La2IrPtZn [P4/nmm] / DFT (r2SCAN) / average atomic basin volume of lanthanum from Bader analysis: 22.3 Å³ / average atomic basin volume of iridium from Bader analysis: 31.6 Å³ / average atomic basin volume of platinum from Bader analysis: 29.0 Å³ / average atomic basin volume of zinc from Bader analysis: 14.1 Å³
TiPd2Pt3 [Cmmm] / DFT (r2SCAN) / average atomic basin volume of titanium from Bader analysis: 8.9 Å³ / average atomic basin volume of palladium from Bader analysis: 14.7 Å³ / average atomic basin volume of platinum from Bader analysis: 17.2 Å³